Simulation summary

When the reaction GeH2(g) + H* → GeH3* (insertion in a surface bond) at a surface Si atom on H/Si(111) (simulation box cross-sectional area: 1.15 nm2) is calculated with r2SCAN+rVV10, the zero-point correction to the activation barrier (from the adsorbed state) is -0.05 eV, the zero-point correction to the transition-state energy (relative to the separated reactants) is 0.05 eV, the zero-point correction to the adsorption energy before reaction is 0.10 eV and the zero-point correction to the reaction energy (from the separated reactants to the product) is 0.13 eV. When the etch step (*O)2SiF2 + H(g) → (*O)SiHF2 + *O• (H• breaking the Si-O back bond, from the Si side; once the site has reacted with 1 HF) on hydroxylated low-cristobalite SiO2(101) with 4.9 non-geminal silanols per nm² (periodic surface cell, 1.63 nm² in area) is calculated with r2SCAN+rVV10, the zero-point correction to the activation barrier (from the adsorbed state) is 0.10 eV, the zero-point correction to the transition-state energy (relative to the separated reactants) is 0.13 eV, the zero-point correction to the adsorption energy before reaction is 0.03 eV and the zero-point correction to the reaction energy (from the separated reactants to the product) is 0.17 eV.